Computed values

* antimony impurity at the CSL Σ9 (221)[1-10] symmetric tilt boundary in fcc copper, area per solute atom of 0.77 nm²: PBEsol (remark: the same calculation in r2SCAN missed its lab check) lowest segregation energy, referenced to a substitutional site in bulk Cu (negative values favour segregation) -0.38 eV